Calculated properties

| crystal | case | theory | remark | shortest I–La bond length to the surface [Å] | distance from I to the farthest surface La atom bonded to it [Å] | shortest H-bond length H···A (accepted from O) [Å] | height relative to the topmost heavy atom of the surface before adsorption [Å] |
|---|---|---|---|---|---|---|---|
| hydroxylated hexagonal La2O3(0001) with a surface OH concentration of 10.0 × 10¹⁴ cm⁻² | I atom (bonded to 2 La of the surface; accepting 2 H bonds from O) of reacted SiH2I2 (split into H2ISi (on O) and I (on La)), 0.83 nm⁻² coverage | r²SCAN+rVV10 | one of several forms of this termination; the surface is metastable, as it has a lower form; other products may be lower | 3.60 | 3.66 | 2.62 | 1.3 |